DFT results

When cleavage along a (111) plane doped with Cr at Ir sites in Ir (iridium) [Fm$\bar{3}$m] (Cr areal density 3.91 nm⁻², i.e. 1 per 4 in-plane primitive cells, uncharged cell, interlayer spacing 2.22 Å at the cut) is calculated with PBEsol on rescaled r2SCAN geometries (remark: not checked against measurements), the change in rigid work of separation per Cr atom relative to the pure crystal is 0.54 eV, the σ$_{max}$ of the rigid traction–separation curve (estimated at the r²SCAN peak position) is 45.6 GPa and the relative change in peak traction compared with the pure crystal, estimated at the r2SCAN peak opening is 2.0 %.